DFT results

triclinic vanadium niobium oxide VNb4O12 (P1), Vac_O^0 (site 12 of 12), 34-atom cell, μ_i = μ_i(pure element) by DFT-PBEsol -> E_form 5.12 eV
rhombohedral In7PAs4Sb2 (R3m), As_In^0 (site 3 of 7), 42-atom cell, μ_i = μ_i(pure element) by optB86b-vdW (remark: doubtful: it includes the strain energy of another functional's geometry) -> E_form 1.05 eV
orthorhombic WSeTe (Pmmn), V_Te^0, 24-atom cell, μ_i = μ_i(pure element) by hybrid DFT (HSE06) (remark: doubtful: it includes the strain energy of another functional's geometry) -> E_form 2.95 eV
tetragonal strontium platinum hydride Sr2PtH4 (I4/mmm), Pt_i^0, 35-atom cell, μ_i = μ_i(pure element) by DFT (LDA) (remark: doubtful: it includes the strain energy of another functional's geometry) -> E_form -1.16 eV
tetragonal magnesium platinum palladium antimonide MgPt4PdSb (P4/mmm), Sb_Pt^0, 28-atom cell, μ_i = μ_i(pure element) by DFT-PBEsol -> E_form 0.73 eV
tetragonal PbSn2SSe2 (I4/mmm), V_Se^0, 30-atom cell, μ_i = μ_i(pure element) by DFT (r2SCAN) (remark: doubtful: the cells may differ in a second way, such as a distortion that only some of them made, so their differences needn't come from the stated change) -> E_form 2.10 eV
cubic magnesium scandium oxide MgSc3O (Pm-3m), V_O^0, 40-atom cell, μ_i = μ_i(pure element) by OFR2 (remark: doubtful: it includes the strain energy of another functional's geometry) -> E_form 6.76 eV
tetragonal Zn3Ga2Ge3N8 (P-4), V_Ga^0 (site 2 of 2), 32-atom cell, μ_i = μ_i(pure element) by TM (remark: doubtful: it includes the strain energy of another functional's geometry) -> E_form 6.47 eV
monoclinic Ca-Ag compound Ca5Ag (C2/m), Ag_i^0, supercell size: 36 atoms, chemical potential limit: Ag-rich by DFT (r2SCAN) -> E_form -0.34 eV
tetragonal yttrium zinc rhodium germanide YZnRhGe2 (I-4m2), V_Rh^0, 25-atom cell, μ_i = μ_i(pure element) by OFR2 (remark: doubtful: it includes the strain energy of another functional's geometry) -> E_form 1.29 eV
monoclinic VPt2Se4Te2 (C2/m), neutral vanadium-on-Te antisite, 27-atom cell, μ_i = μ_i(pure element) by r2SCAN+D3(BJ) -> E_form 1.00 eV
trigonal hafnium vanadium antimonide Hf6VSb2 (P31m), neutral vanadium-on-Sb antisite, 27-atom cell, μ_i = μ_i(pure element) by DFT-PBEsol -> E_form 2.96 eV